- reaction dmbd* → CH3C(CH)C(CH2)CH3* + H* on Ru(10-15), dmbd: 2,3-dimethylbutadiene: optB88-vdW//rev-vdW-DF2 (remark: the same calculation in rev-vdW-DF2 missed its lab check) activation energy (E_a) relative to the adsorbed reactant state 0.90 eV, transition-state energy relative to the gas-phase reactant -2.19 eV
- dissociation of adsorbed CH₃CH₂CH₂ into CH₃CH₂CH* and H* on Si-terminated Mo₃Si(110): rev-vdW-DF2 (remark: this method missed its lab check) activation energy (E_a) relative to the adsorbed reactant state 0.89 eV
- surface dissociation step SiH₂CH₂CHCH₂* + * → SiHCH₂CHCH₂* + H* on Co/Si-terminated CoSi₂(110): RPBE//rev-vdW-DF2 activation energy (E_a) relative to the adsorbed reactant state 0.40 eV
- splitting of MoO(OH)Cl₂* into co-products MoOCl₂* and OH* on the (110) face of molybdenum: r2SCAN+rVV10//rev-vdW-DF2 (remark: the same calculation in rev-vdW-DF2 missed its lab check; the saddle has no imaginary mode on a rigid slab; further bonds break past the saddle) activation energy (E_a) relative to the adsorbed reactant state 0.59 eV
- SiHCl₂* → SiHCl* + Cl* on Si-terminated TiSi(210) (b < c < a): optB88-vdW//rev-vdW-DF2 (remark: the same calculation in rev-vdW-DF2 missed its lab check) activation energy (E_a) relative to the adsorbed reactant state 0.13 eV
- surface reaction MoO₂Cl₂(a) → MoOCl₂(a) + O(a) on the Si termination of tetragonal MoSi₂(112) in the presence of 7.3 preadsorbed O atoms per nm², 1.24 nm² cell: rev-vdW-DF2 (remark: this method missed its lab check on clean surfaces' barriers; the surface itself rearranges; an adsorbed state may be short-lived; it may split as it lands; the layer has a lower arrangement that the search missed; may include a further rebuilding of the surface; only an estimate, as no saddle converged) activation energy (E_a) relative to the adsorbed reactant state 0.23 eV
- BHOC(CF₃)(CHC(CF₃)(O))* → hfac* + BH* on Ir(111), hfac: hexafluoroacetylacetonate: rev-vdW-DF2 (remark: this method missed its lab check) activation energy (E_a) relative to the adsorbed reactant state 0.88 eV
- reaction Ni(acac)* → Ni(CH3C(O)CHC(CH2)O)* + H* on Ni/Si-terminated NiSi(111), acac: acetylacetonate: RPBE//rev-vdW-DF2 (remark: the barrier may be far too high, as the path may not begin at the reactant's lowest pose) activation energy (E_a) relative to the adsorbed reactant state 1.26 eV
- *CH₃CN → *CH₂CN + *H over Cu(111): RPBE//rev-vdW-DF2 activation energy (E_a) relative to the adsorbed reactant state 1.55 eV, transition-state energy relative to the gas-phase reactant 1.63 eV
- decomposition of adsorbed Ti(cyclo[CCHCHCHCHCH]) to an adsorbed titanium atom and adsorbed cyclo[CCHCHCHCHCH] on the aluminum-terminated (110) surface of Al₃Ti: rev-vdW-DF2 (remark: this method missed its lab check; the saddle has no imaginary mode on a rigid slab; the program warned about an electronic state) activation energy (E_a) relative to the adsorbed reactant state 1.92 eV
- reaction Al(hfac)(CH3)2* → Al(CH3)2* + hfac* on Al-terminated θ-CuAl2(001), hfac: hexafluoroacetylacetonate: r2SCAN+rVV10//rev-vdW-DF2 (remark: the same calculation in rev-vdW-DF2 missed its lab check) activation energy (E_a) relative to the adsorbed reactant state 0.64 eV, transition-state energy relative to the gas-phase reactant -1.98 eV
- Al(CH₃)₃(ads) → Al(CH₃)₂(ads) + CH₃(ads) on γ-TiAl(110) with Al termination: RPBE//rev-vdW-DF2 activation energy (E_a) relative to the adsorbed reactant state 0.02 eV, transition-state energy relative to the gas-phase reactant -0.12 eV
- the reaction cyclo[CCCCHCH]* → CCHCHCC* on Sc/Si-terminated ScSi(010) (axes c < a < b): optB88-vdW//rev-vdW-DF2 (remark: the same calculation in rev-vdW-DF2 missed its lab check) activation energy (E_a) relative to the adsorbed reactant state 1.02 eV
- *SiHF₂ → *SiHF + *F over W(110): optB88-vdW//rev-vdW-DF2 (remark: the same calculation in rev-vdW-DF2 missed its lab check) activation energy (E_a) relative to the adsorbed reactant state 0.31 eV
- the reaction CH2CHCHO* → CH2CHCO* + H* on Rh(111): rev-vdW-DF2 (remark: this method missed its lab check) activation energy (E_a) relative to the adsorbed reactant state 0.30 eV, transition-state energy relative to the gas-phase reactant -1.83 eV
- SiHF₂(ads) → SiF₂(ads) + H(ads) on Si-terminated IrSi(011) (axes b < a < c): optB88-vdW//rev-vdW-DF2 (remark: the same calculation in rev-vdW-DF2 missed its lab check; the barrier may be far too high, as the path may not begin at the reactant's lowest pose) activation energy (E_a) relative to the adsorbed reactant state 0.43 eV